| crystal | symmetry | system | method | remark | result |
|---|---|---|---|---|---|
| CsCl | - | slab model of the (001) surface, ca. 11 Å thick | PBE | - | conduction band minimum below the vacuum level 1.16 eV |
| PtPdSi2 | Pmc21 | - | LDA | - | electronic density of states near the Fermi level (within about 0.4 eV) 0.253 states/eV per atom |
| hexagonal Li3P | - | Sn_P defect, biaxial ε∥ = +2% on (0001), doping level 1/18 | LDA | doubtful: it includes the strain energy of another functional's geometry | substitutional energy 2.18 eV |
| Ga4Te2SeS | Cm | - | MACE-MPA-0+D3(BJ) (machine-learned potential) | - | shear modulus (VRH average) 16.74 GPa; isotropic Young's modulus in the Voigt–Reuss–Hill (VRH) scheme 42.27 GPa; highest Gamma-point phonon wavenumber of the calculated cell 280.2 cm^-1; alloy formation enthalpy from the Cm parent compounds Ga4Se3S and Ga4Te3S 0.804 meV per atom; Poisson's ratio (Hill) 0.263 |
| Mn3IrN | R-3m | - | LDA | not the ground state | electronic density of states near the Fermi level (within about 0.4 eV) 1.521 states/eV per atom; spin polarisation near the Fermi level 23.94 %; maximum local spin moment 1.978 μ_B |
| Sn2GeSi5C4 | Pm | - | PBEsol | - | formation energy from the elements 0.63 eV/atom |
| half-Heusler PtMnSb | - | Zn_Pt defect, dopant: Zn, 25% | WC | - | electronic density of states near the Fermi level (within about 0.4 eV) 0.288 states/eV per atom; spin polarisation near the Fermi level 23.83 %; total magnetic moment per cell 17.95 μ_B; maximum local spin moment 4.288 μ_B |
| PbZr3Hf2 | P-6m2 | V_Pb⁰ defect, supercell size: 24 atoms, reference: pure elements | PBEsol | - | ΔEf 1.70 eV |